| compound | space group | system | functional | result |
|---|---|---|---|---|
| CoIr2Y2 | Immm | at 15 GPa | r²SCAN | density of states within about 0.2 eV of the Fermi energy 0.672 states/eV per atom; spin polarisation near the Fermi level -23.71 %; largest local magnetic moment (spin contribution) 1.828 μ_B |
| Bi2FePdSr | F222 | - | r²SCAN | magnetic moment per atom 0.00 Bohr magnetons per atom |
| AlGa2P2As | Pmm2 | - | r²SCAN | unit-cell parameter a 3.909 Å; b-axis length 3.910 Å; c-axis length 16.58 Å; crystallographic density Dx 3.976 g/cm^3; mean NN distance 2.384 Å |
| GaCa3 | P4/mmm | - | MS-B86bl | enthalpy of formation -0.21 eV per atom |
| AlScYLaO6 | R3 | (0001) plane strained biaxially by +1.6% | HSE | calculated bandgap energy 5.90 eV |
| Ni3Pt4Ru | I4/mmm | - | r²SCAN | B0 221 GPa |
| B2 AlRu | - | (110) plane strained biaxially by +1.6% | HISS+SOC | density of states within about 0.2 eV of the Fermi energy 0.566 states/eV per atom; avg. Fermi velocity vF 6.822 10⁵ m/s; elastic strain energy 8.631 meV atom⁻¹; average in-plane stress (σxx + σyy)/2 (tensile > 0) 6.516 GPa |
| Sr4ZnCdSi4O2S12 | P-4 | - | GGA-PBEsol | electron effective mass m* 0.35 m_0 |